r2SCAN predicts that Ba4Li3AgAs4 (space group Imm2) has a volume per atom of 27 Å3/atom. r2SCAN+rVV10 predicts that 1T-HfSe$_{2}$ (space group P-3m1, trigonal) has a volume per atom of 25 Å3/atom. r2SCAN gives AuCuIn$_{2}$Se$_{4}$ (space group I-4, tetragonal) a volume per atom of 26 Å3/atom. HSE06 gives TlBiSTe (space group R3m, rhombohedral) a volume per atom of 31 Å3/atom. PBEsol+D3(BJ) gives Si$_{3}$C (space group P-4m2, tetragonal) (+1.6% equibiaxial strain in (001)) a volume per atom of 15 Å3/atom. PBEsol predicts that Ta$_{2}$Ti (space group I4/mmm, tetragonal) has a volume per atom of 17 Å3/atom. GFN1-xTB (tight binding) predicts that In$_{5}$P$_{2}$As$_{2}$Sb (space group R3m, rhombohedral) has a volume per atom of 29 Å3/atom. r2SCAN gives ZnO (space group P6$_{3}$mc, hexagonal) (+0.5% equibiaxial strain in (11-20)) a volume per atom of 12 Å3/atom. vdW-DF3-opt2 gives RbNa$_{2}$AgSO (space group Pmn2$_{1}$, orthorhombic) a volume per atom of 24 Å3/atom. WC gives scheelite-type BaWO$_{4}$ a volume per atom of 17 Å3/atom. r2SCAN+D3(BJ)-ATM gives Ag$_{4}$Ge$_{2}$S$_{4}$TeSe (space group Cm, monoclinic) a volume per atom of 24 Å3/atom. r2SCAN+D3(BJ) gives Ru$_{3}$WO$_{8}$ (space group Immm, orthorhombic) a volume per atom of 11 Å3/atom. PET-MAD-S 1.6 (machine-learned potential) gives AgPbSeI (space group R3m, rhombohedral) a volume per atom of 29 Å3/atom. r2SCAN predicts that NaIrSe$_{2}$ (space group R-3m, rhombohedral) has a volume per atom of 20 Å3/atom. mBEEF predicts that Hf$_{2}$GaC (space group R-3m, rhombohedral) has a volume per atom of 16 Å3/atom. r2SCAN+D3(BJ) gives ScGeTe$_{3}$ (space group P-31m, trigonal) a volume per atom of 31 Å3/atom.